First-principles data

A (110) surface slab of ordered GaP0.5As0.5 (~10 Å thick, outermost As replaced by Sb) was studied in hybrid DFT (HSE06), where its electron affinity equals 3.82 eV. Within HISS, a (100)-oriented Sn2CaK2S4 surface (C2/m) (thickness t = 13.0 Å) is found to have an electron affinity of 2.64 eV. Within hybrid DFT (HSE06), a (001)-oriented RhPSe surface (P213) (thickness t = 11.6 Å) is found to have an electron affinity of 4.77 eV. a (010)-oriented Ta2Mg2O7 surface (P-1) (thickness t = 5.1 Å) was studied in DFT (r2SCAN), where its electron affinity equals 2.60 eV. Within HSEsol, a (010)-oriented alpha-RuP4 surface (P21/c) (thickness t = 11.6 Å) is found to have an electron affinity of 4.68 eV. Within DFT-LDA, a (010)-oriented HgRbF2Br surface (P21/m) (thickness t = 9.7 Å) is found to have an electron affinity of 4.07 eV. a (100)-oriented BaSe2S surface (P-421m) (thickness t = 10.6 Å) was studied in hybrid DFT (HSE06), where its electron affinity equals 3.55 eV. Within HSEsol, the (100) surface of GeSc2Te4 (I-4m2) (11.6 Å film) is found to have an electron affinity of 4.03 eV. The (100) surface of InGa4As4Sb (Imm2) (6.2 Å film) was studied in N12, where its electron affinity equals 4.32 eV. Within HSE06+D3, a two-dimensional (2D) nanosheet of Sn2HfSe6 (P-31m) (1-layer slab) is found to have an electron affinity of 5.55 eV. a (110)-oriented AgBSe2 surface (I-42d) (thickness t = 6.0 Å) was studied in DFT (r2SCAN), where its electron affinity equals 3.74 eV. Within DFT-LDA, a (10-10)-oriented InSbSe2 surface (R-3m) (thickness t = 7.2 Å) is found to have an electron affinity of 4.43 eV.